An In atom (bonded to 5 O at 2.10 to 2.26 Å) in amorphous InGaZnO4 of low density (4.75 g/cm³) (defect-free, quenched sample 1) was studied in HSE06 on r2SCAN geometries (remark: such values missed their lab check, which had only other elements; a learned potential made the glass), where its QCC C_Q for In-115 equals 260 MHz. Within r2SCAN with semicore states, an In atom (bonded to 5 O at 2.02 to 2.22 Å) in amorphous In-Ga-Zn-O (In:Ga:Zn = 2:1:1) (no defects, quench #6) (remark: such values missed their lab check, which had only other elements; a learned potential made the glass) is found to have a QCC C_Q for In-115 of 346 MHz.